With AM05, we obtain for SnZnCu2S4 in P-42c a relative energy vs. the I-4 polymorph of 3.57 meV atom⁻¹.